ordered TaMoAs0.5P1.5 [No. 8], neutral antisite As on the P sublattice (site 3 of 3), vs. pure elements, 24 atoms/cell; PBEsol; formation energy: 0.86 eV
CdO, (10-10) film, about 12 Å thick; HSE06@PBE; theoretical direct gap E_g,dir: 1.049 eV